First-principles data

Crystal	Symmetry	Functional	Remark	E − E(P63mc) [meV/atom]
3C-SiC	F-43m, #216	PET-MAD-S 1.6 (machine-learned potential)	-	-3.00
15R-ZnS	R3m	PBE	-	-0.42
CaGe2	Cmmm, #65	LDA	doubtful: it includes the strain energy of another functional's geometry	101.1
delta1-MoN	-	PBE+D2	doubtful: it includes the strain energy of another functional's geometry	109.2
AgI	F-43m	PBE+D3(BJ)	-	11.92
GaN	P-6m2	PBEsol+D3(BJ)	doubtful: it includes the strain energy of another functional's geometry	543.1